DFT results

a 5-atom Au cluster on TiN(111), with a full layer of NH in the places of the next N, lowest form found, unreacted with the surface; r²SCAN+rVV10 (remark: this method missed its lab check; a larger cell may hold a lower, longer shape; an idealized termination); energy gain per atom on clustering of isolated adatoms (positive if clustering is favorable): 0.71 eV; energy to remove one atom from the cluster as an isolated adatom: 1.20 eV; energy per atom above the bulk-metal reference: 1.39 eV; cohesive energy per atom of the adsorbed cluster, including its bonding to the surface, vs. free atoms (positive = bound): 2.43 eV; energy cost of dividing into two surface-bound clusters with 3 and 2 atoms: 1.16 eV